According to r2SCAN+U, CdCoPu2O8 (Cmmm) has a volume of 13.0 Å³/atom.
According to r²SCAN, La2Cu15Ag2 (R-3m) has a volume of 14.6 Å³/atom.
At the r²SCAN level, PdRuSi2Y (I-4m2) shows a volume of 16.5 Å³/atom.
At the r²SCAN level, CdScPuO6 (P-31c) shows a volume of 13.4 Å³/atom.
According to r²SCAN, B4CaRh (Cmmm) has a volume of 10.1 Å³/atom.
At the r²SCAN level, LaNi2P2Sr (P-3m1) shows a volume of 19.5 Å³/atom.
At the r2SCAN+rVV10 level, Ba3Bi2O (Cmcm) shows a volume of 35.1 Å³/atom.
At the r²SCAN level, HoNa3S6Tm2 (C2/m) shows a volume of 22.0 Å³/atom.
At the r²SCAN level, HfMoV (Imma) shows a volume of 17.0 Å³/atom.
According to r2SCAN+rVV10, Cs3PaS8 (I-42m) has a volume of 31.6 Å³/atom.
According to r²SCAN, FeHf6Ru5 (Immm) has a volume of 16.7 Å³/atom.
According to r²SCAN, Sr3Ce2NpN6 (C2/m) has a volume of 17.0 Å³/atom.
According to r²SCAN, Ni7Ta3 (P-1) has a volume of 12.4 Å³/atom.
At the r2SCAN+rVV10 level, Y4Te3Se4 (C2/m) shows a volume of 29.6 Å³/atom.
At the r²SCAN level, AlNb6V (Pm-3) shows a volume of 17.3 Å³/atom.
According to r²SCAN, Hf2NbB2 (P4/mbm) has a volume of 13.9 Å³/atom.